Computed values

- Gd3Ni6Si2 (space group Im-3m): r²SCAN (remark: metallic, and in good metals electrons carry most of the heat) bulk over shear modulus 1.80, longitudinal sound speed 4.96 km/s, transverse sound speed 2.80 km/s, mean sound speed 3.12 km/s, Debye temperature 374 K, minimum lattice thermal conductivity 0.95 W/(m K)
- paramontroseite VO2 (space group #62): r²SCAN mean spins with what they induce (V) 1 μB
- BaTiV2O8 (space group P-3m1): HSE calculated band gap 3.76 eV
- In4Sn4Bi (space group #139): r²SCAN states at Fermi level with spin-orbit coupling 0.46 per eV per atom
- C7H16F3NO3S (space group #2): r²SCAN+rVV10 mean electron mass 1.10 electron masses
- Ca2Ni3PdGe4 (space group P-4m2): r²SCAN resistivity times mean free path along worst axis 26.9 ×10⁻¹⁶ Ω m²
- CsCaPmBr6 (space group #163): r²SCAN+rVV10 (remark: 4f levels left out) energy above hull 47 meV/atom, density 3.62 g/cm³
- Rb2Na2SiO4 (space group #61): r²SCAN electrons per atom (filled shells, Rb 4p) 5.9, band centre from the valence band top (filled shells, Rb 4p) -9.65 eV, electrons per atom (filled shells, Si 3p) 0.9, band centre from the valence band top (filled shells, Si 3p) -3.01 eV, electrons per atom (filled shells, O 2p) 5.3, band centre from the valence band top (filled shells, O 2p) -1.48 eV
- KCeInSe3 (space group #11): r²SCAN+rVV10 electrons per atom (filled shells, K 3p) 6.0, band centre from the Fermi level (filled shells, K 3p) -14.35 eV, electrons per atom (filled shells, Ce 5d) 1.9, electrons per atom (filled shells, Ce 4f) 1.1, band centre from the Fermi level (filled shells, Ce 4f) -0.50 eV, electrons per atom (filled shells, In 5s) 1.2
- LiAgOsBr6 (space group #163): r²SCAN+rVV10 largest spin moment within a sphere 1.18 μB
- MnCrTiO6 (space group P42nm): r²SCAN+U field gradient Vzz (Mn) 1.14 ×10²¹ V/m², field gradient's asymmetry (Mn) 0.06, quadrupole coupling size (Mn) 9.06 MHz, highest NQR line (Mn) 2.72 MHz, field gradient Vzz (Cr) -8.71 ×10²¹ V/m², field gradient's asymmetry (Cr) 0.22
- YPt3Si (space group #99): r²SCAN nearest neighbours (Pt–Si) 2.26 Å, nearest neighbours (Y–Pt) 2.96 Å